First-principles data

antimony at the Mo(110)//bcc Ta(110) coincidence interphase boundary, most favourable solute site, one atom per 0.63 nm² of interface, 9:8 surface-cell matching, twisted by 19.5°, Ta lattice strained 1.1% and 1.1%; DFT (r2SCAN) (remark: an idealized interface, with no sites tried inside the Ta; an atom of the conductor has entered the other material); shortest Sb-Mo distance from the solute: 2.68 angstrom; shortest Sb-Ta distance from the solute: 2.72 angstrom; Bader charge of the antimony solute: -0.90 e; Voronoi cell volume of the Sb solute: 16.6 Å3